Simulation summary

When ZnBa2SeO6 in Fm-3m is calculated with PBEsol (remark: without LO-TO splitting), the highest zone-center phonon is 615 cm⁻¹.
When Cr2AgN in Pmmn is calculated with PBEsol (remark: not the ground state), the formation energy is -0.15 eV per atom.